At the DFT (LDA) level, Zr5Al2Ge3 (R-3m) shows an atomic volume of 20.2 Å³/atom.
At the DFT (r2SCAN) level, IrLaBa2O6 (C2/m) (-0.5% biaxial strain in the (001) plane) shows an atomic volume of 15.7 Å³/atom.
According to MACE-MPA-0 (machine-learned potential), HfSrN2O8 (P-3) (remark: without LO-TO splitting) has a maximum zone-center phonon frequency (no LO-TO splitting) of 966 1/cm.
At the DFT (PBEsol) level, MnScS3 (Pnma) shows a net magnetization of 0.72 μB/atom.
At the DFT (PBEsol) level, Tl5Br4I (C2/m) (+3% biaxial strain in the (001) plane, other dimensions held) (remark: doubtful) shows a conduction-band effective mass of 0.31 m_e.
At the DFT (PBEsol) level, Sn2PbS3 (P-3m1) (-2.25% uniaxial strain along [1-100]) shows a total energy per atom referenced to zero strain of 2.509 meV atom⁻¹ and a σ (uniaxial, tension positive) of -1.377 GPa.
According to MACE-MPA-0 (machine-learned potential), LiC2O2 (C2/m) has a bulk elastic modulus of 47 GPa.
At the OFR2 level, CrLaC2 (Amm2) (at 4 GPa) shows a net magnetization of 0.37 μB/atom.